First-principles data

When a neutral silicon interstitial in NiCo₃Si₈ (space group I4/mmm, #139) (pure-element reservoirs, 24-atom supercell) is calculated with DFT-r2SCAN (remark: doubtful: it includes the strain energy of another functional's geometry), the E_form is 3.59 eV.

When a neutral vacancy on the tin sublattice (site 2 of 2) in Sn₂ZnMgO₆ (space group R3, #146) (pure-element reservoirs, 40-atom supercell) is calculated with DFT (LDA) (remark: doubtful: it includes the strain energy of another functional's geometry), the E_form is 11.14 eV.

We ran DFT-PBEsol on a neutral Si interstitial in CoSi2 (space group R-3m) (under -2.25% of biaxial strain in the (111) plane, 24-atom cell, Si-rich) and found that its E_form is 2.54 eV.

We ran PET-OMAD-S (machine-learned potential) on a neutral vacancy on the selenium sublattice (site 4 of 5) in Pt₃TeSe₅ (space group Cm, #8) (pure-element reservoirs, 27-atom supercell) (remark: doubtful: it includes the strain energy of another functional's geometry) and found that its E_form is 2.32 eV.

When a neutral indium-on-tellurium antisite defect (next to 2 Bi, 2 In and 2 Sb) in a sheet of InBi₂SbTe₃Se₃ (pure-element reservoirs, 20-atom supercell) is calculated with DFT-PBE, the E_form is 1.50 eV.

We ran SevenNet-l3i5+D3(BJ) (machine-learned potential) on a neutral vacancy on the copper sublattice in 2H-copper(I) aluminate (pure-element reservoirs, 32-atom supercell) and found that its E_form is 1.05 eV.

When a neutral iodine-on-bromine antisite defect in CaCsI₂Br (space group Pmmm, #47) (pure-element reservoirs, 30-atom supercell) is calculated with PBE+D3(BJ) (remark: doubtful: it includes the strain energy of another functional's geometry), the E_form is 0.66 eV.

When a neutral vacancy on the selenium sublattice (site 1 of 4) in ordered W₀.₇₅Mo₀.₂₅Se₂ (space group P6̄m2, #187) (pure-element reservoirs, 36-atom supercell) is calculated with MACE-MPA-0+D3(BJ) (machine-learned potential), the E_form is 3.07 eV.

We ran PET-OMat-S (machine-learned potential) on a neutral Si vacancy (next to 1 Co, 1 Ir, 2 Ni and 6 Si) in IrCoNiSi6 (space group Imm2) (36-atom cell, from the pure elements) and found that its E_form is 1.67 eV.

When a neutral oxygen interstitial in ordered W₀.₅Mo₀.₅O₂ (space group P6̄m2, #187) (pure-element reservoirs, 24-atom supercell) is calculated with DFT-r2SCAN (remark: doubtful: it includes the strain energy of another functional's geometry), the E_form is 3.18 eV.

When a neutral vacancy on the arsenic sublattice in AlGa₂P₂As (space group P3m1, #156) (pure-element reservoirs, 24-atom supercell) is calculated with PBE+D3(BJ), the E_form is 3.00 eV.

We ran MACE-MPA-0 (machine-learned potential) on a neutral arsenic-on-phosphorus antisite defect in ordered AlAs₀.₂₅P₀.₇₅ (space group P4̄3m, #215) (pure-element reservoirs, 32-atom supercell) and found that its E_form is 0.31 eV.

When a neutral germanium-on-selenium antisite defect in GeSb₂Se₂Te₂ (space group R3̄m, #166) (pure-element reservoirs, 28-atom supercell) is calculated with DFT (LDA) (remark: doubtful: it includes the strain energy of another functional's geometry), the E_form is 1.04 eV.

When a neutral Rh vacancy in RhCo (space group P-6m2) (under +2% of biaxial strain in the (0001) plane, 36-atom cell, Co-rich) is calculated with DFT-r2SCAN (remark: doubtful: it includes the strain energy of another functional's geometry), the E_form is 2.13 eV.

We ran PET-OMat-S (machine-learned potential) on a neutral vacancy on the indium sublattice (next to 1 P and 3 Sb) in AlIn₂PSb₂ (space group P3m1, #156) (pure-element reservoirs, 24-atom supercell) and found that its E_form is 1.75 eV.

When a neutral sulfur-on-tin antisite defect in 1T-stannic sulfide (biaxially strained by +1% in the (0001) plane, supercell of 27 atoms, tin-rich) is calculated with PBE+D3(BJ), the E_form is 3.65 eV.